According to HSE06@PBE, zinc-blende AlP in F-43m has a calculated largest Eg near the Fermi energy of 2.335 eV and a calculated energy gap between occupied and unoccupied states of 2.335 eV. Measurements on it find a band gap of 2.43 eV (zincblende, 300 K, indirect).
According to DFT-LDA, a (110) slab of ordered CoGa0.5Al0.5 in P4/mmm, No. 123 (4.1 Å thin film) (remark: doubtful: it includes the strain energy of another functional's geometry) has a γ_surf of 2.52 J m⁻².
At the RPBE level, the (0001) surface of hcp Ru in P63/mmc (6.4 Å film) shows a workfunction of 4.78 eV. In experiments on it, the work function is 5.52 eV (single crystal, (0001) face, photoemission).
According to r2SCAN meta-GGA, a (11-20) slab of ordered Cd0.5Hg0.5S0.5Se0.5 in R3m, No. 160 (8.6 Å thin film) has a valence band maximum below the vacuum level of 5.89 eV.
At the DFT (PBE) level, an In substitutional on Sn (In_Sn) (site 2 of 2) in ordered Sn0.2Si0.3Ge0.5 in Cm, No. 8 (substitution level 1/6) shows a unit-cell edge length a of 7.140 Å, a length of lattice vector b of 4.129 Å, a unit cell dimension c of 17.14 Å, an avg. dopant–NN distance (4 neighbors) of 2.607 Å and a volumetric strain based on volume per atom of -0.234 %.
At the DFT (PBE) level, a neutral Sn-site vacancy (V_Sn) (next to 6 Se) in ordered CdSnS0.5Se1.5 in R3m, No. 160 (relative to the pure elements, supercell of 32 atoms) (remark: doubtful: it includes the strain energy of another functional's geometry) shows a formation energy of -0.03 eV.
According to EAM (force field), a (11-20) slab of NiCu in P-6m2, No. 187 (3.7 Å thin film) has a γ_surf of 1.88 J m⁻².
At the DFT (PBEsol) level, InGa3C3 in P-6m2, No. 187 shows a volume per atom of 14.3 A^3/atom.
At the HSE06@PBE level, a neutral O vacancy (next to 3 Ga and 1 Mg) in inverse spinel MgGa2O4 in Imma (28-atom cell) shows a calculated largest Eg near the Fermi energy of 2.256 eV and a calculated energy gap between occupied and unoccupied states of 2.256 eV.
According to DFT (PBEsol), a (100) slab of Mg2Sn3O8 in C2/m, No. 12 (9.9 Å thin film) has a valence band maximum below the vacuum level of 6.52 eV.
According to DFT (PBEsol), a (010) slab of TiPdSi2 in Pmn21, No. 31 (17.2 Å thin film) has a DOS near EF (about ±0.2 eV) of 0.511 states/eV per atom.
According to rev-vdW-DF2, PbSn2O3 in Pmmn has a volume per atom of 18.8 A^3/atom.
At the r2SCAN meta-GGA level, a neutral Ta-site vacancy (V_Ta) (next to 4 Ge, 2 Si and 6 Ta) in ordered TaSi0.5Ge0.5 in Pmm2, No. 25 (relative to the pure elements, supercell of 32 atoms) shows a formation energy of 2.25 eV.
At the r2SCAN+D3(BJ) level, an Al substitutional on Mo (Al_Mo) (site 2 of 4) in ordered MoS0.25Se1.75 in P3m1, No. 156 (substitution level 1/12) shows a substitution energy of 2.83 eV.
According to RPBE, a (100) slab of Si3GeSn2 in Imm2, No. 44 (film thickness: 6.2 Å, termination: H) (remark: doubtful: it includes the strain energy of another functional's geometry) has an excess energy per unit surface area vs. the bulk and free H2 molecules of 0.221 J m⁻².
According to HSE06@PBE, a sheet of Bi2Te3 in R-3m (3 layers) has a calculated smallest direct gap of 0.721 eV. When bulk Bi2Te3 (R-3m) is measured, the smallest direct gap is 0.18 eV.
According to PBE+D3(BJ), SnO in Pmn21 has a calculated VBM–CBM gap of 1.26 eV. Experimentally, SnO (P4/nmm) has a band gap of 0.7 eV (indirect, approximate).
At the PBE+D3 level, neutral interstitial Li (Li_i) in Mg2AgCuSb2 in R3m, No. 160 (relative to the pure elements, supercell of 24 atoms) (remark: doubtful: it includes the strain energy of another functional's geometry) shows a formation energy of -0.19 eV.
According to SevenNet-0 (machine-learned potential), a neutral O vacancy (site 8 of 8) in Zn3Al2SnO8 in Cm (28-atom cell, from the pure elements) has a formation energy of 4.57 eV.
According to DFT (PBEsol), a (110) slab of ordered Sc0.5In0.5N in P4/mmm, No. 123 (6.8 Å thin film) has a nearest-neighbor distance averaged over all atoms of 2.225 Å, a separation of the film's two opposite outermost atomic planes of 4.620 Å and a minimum nearest-neighbour distance of 2.169 Å.
According to PBE+D3(BJ), Cr substituting for Mo in WMoS3Se in P3m1 (1 in 4) (remark: doubtful) has a unit-cell edge length a of 3.168 Å, a unit cell dimension c of 12.24 Å, an avg. dopant–NN distance (6 neighbors) of 2.380 Å and a volumetric strain based on volume per atom of -1.002 %.
At the DFT-LDA level, a (001) slab of Cu2Sb-type MnAlGe (17.5 Å thin film) shows a DOS near EF (about ±0.2 eV) of 0.693 states/eV per atom, a spin polarization near the Fermi level of -38.61 % and a highest spin moment of any atom of 1.820 μB.
At the DFT (PBEsol) level, the (010) surface of In3GaAs2Sb2 in Cm (11.0 Å film) shows an E_vac − E_CBM of 4.20 eV.
At the DFT-LDA level, an Au substitutional on Pd (Au_Pd) (8-fold site) in CaPd5 in P6/mmm, No. 191 (substitution level 1/30) shows a DOS near EF (about ±0.4 eV) of 0.802 states/eV per atom.
According to PBE+D3(BJ), LaY3O4I4 in I4mm, No. 107 has a calculated VBM–CBM gap of 3.41 eV.
At the DFT (PBE) level, Ti3TaSi8 in C222, No. 21 shows a unit-cell edge length a of 8.285 Å, a length of lattice vector b of 8.581 Å and a unit cell dimension c of 4.821 Å.
At the DFT (PBEsol) level, a (0001) slab of alpha-quartz SiO2 in P3221, No. 154 (5.5 Å thin film) shows a γ_surf of 2.37 J m⁻². Measurements on SiO2 (quartz, P3121) find a mean surface energy of 0.78 J/m² (powder).
At the DFT-LDA level, neutral interstitial H (H_i) in Pd (relative to the pure elements, supercell of 27 atoms) (remark: doubtful: it includes the strain energy of another functional's geometry) shows a formation energy of -0.83 eV.
According to PET-OMat-S (machine-learned potential), a (001) slab of γ-LiAlO2 (9.4 Å thin film) has a γ_surf of 1.58 J m⁻².
At the r2SCAN meta-GGA level, a neutral Mg-site vacancy (V_Mg) in antifluorite Mg2Ge (in the magnesium-rich limit, using a cell of 24 atoms) (remark: doubtful: it includes the strain energy of another functional's geometry) shows a formation energy of 1.90 eV.
According to LAK, RuRhAgAl in F-43m, No. 216 has a DOS near EF (about ±0.4 eV) of 1.015 states/eV per atom.
At the DFT (PBE) level, Cd2Hg3ZnSe6 in Cm, No. 8 shows a ΔHf of -0.41 eV atom⁻¹.